PBE run on CrFeNi2 (P4mm, tetragonal) finished: N(E) within ~0.2 eV of EF = 1.035 states/eV per atom, average electron speed at the Fermi level = 2.757 10⁵ m/s, spin polarization around the Fermi energy = -6.00 %, maximum site-projected spin moment = 2.224 Bohr magnetons